| formula | symmetry | theory | remark | calculated band gap [eV] | observed |
|---|---|---|---|---|---|
| MgSe | Pa-3 | HSE06 | - | 2.70 | MgSe (zinc blende, F-43m): band gap = 4.05 eV (300 K) |
| K₂Sr₈Te₉ | #166 | G0W0 with spin-orbit coupling | - | 3.09 | - |
| LiFeO₂ | #36 | HSE06 | - | 2.36 | - |
| Rb₁₀K₉In(N₃)₂₀ | #1 | r2SCAN+rVV10 | - | 3.84 | - |
| Cs₃Y₆Sb₂AsTe₆ | #162 | HSE06 | - | 0.82 | - |
| Ba₃AgCdS₃F₃ | #21 | HSEsol | - | 3.05 | - |
| MgRuAl2 | Fm-3m | HSE06 | - | 0.00 | - |
| Ni₄GaN | #65 | r2SCAN | - | 0.00 | - |
| RbYHf₂O₆ | #14 | r2SCAN+rVV10 | - | 4.64 | - |
| In₄Nb₇Mo₅O₂₄ | #38 | r2SCAN | - | 0.00 | - |
| KTi₄GeO₂Te₂ | #38 | r2SCAN | - | 0.00 | - |
| Al₃GeP₂ | #119 | PBEsol | - | 0.00 | - |
| La₂Ti₃O₉ | #197 | HSE06 | - | 3.46 | - |
| NaPb₂NdTi₄O₁₂ | #6 | HSE06 | 4f levels left out | 3.36 | - |
| Ti3Au4N2 | P-3m1 | r2SCAN | - | 0.00 | - |
| Hf₂TiO₆ | #14 | HSE06 | - | 4.55 | - |
| LaAg₂VO₅ | #140 | PBEsol | - | 0.48 | - |
| La₂ThSiTe₃ | #19 | HSE06 | - | 0.40 | - |
| Gd₁₅MnO₂₄ | #5 | HSE06 | - | 3.31 | - |
| Li₂CdSnTe₄ | #121 | DD-r2SCANH with spin-orbit coupling | - | 1.62 | - |
| Ni₈OSe₁₅ | #8 | HSE06 | - | 1.17 | - |
| InGa₂N₃ | #36 | HSE06 | - | 2.19 | - |
| Li₅BiMgSn₅O₁₆ | #20 | HSE06 | - | 3.23 | - |
| CsLaSi₂Te₂O₁₂ | #147 | PBEsol | - | 3.43 | - |